formula  method  remark  energy of the highest point on the proposed path relative to the reactants adsorbed separately [eV]
AlCl* + H* → Al* + HCl* on Al/Rh-terminated RhAl(110)  r2SCAN+rVV10//rev-vdW-DF2  the same calculation in rev-vdW-DF2 missed its lab check; no saddle, and the path may rise further; the top lies below the separated reactants or products  2.49
reaction TiNI* + H* → TiN* + HI* on N/Ti-terminated TiN(100)  rev-vdW-DF2  this method missed its lab check; no saddle, and the path may rise further; the top lies below the separated reactants or products  1.98
the reaction Al(CH3CH(CH2)CH3)2* + ScBr3* → Al(CH3CH(CH2)CH3)2Br* + ScBr2* on Al/Sc-terminated Al3Sc(111)  RPBE//rev-vdW-DF2  no saddle was found on the path  1.03
reaction between surface-bound SiI and H that leaves HI and Si adsorbed on an IrSi(011) surface terminated by silicon (Miller indices for b < a < c)  RPBE//rev-vdW-DF2  an adsorbate has partly split; no saddle, and the path may rise further; the top lies below the separated reactants or products  1.10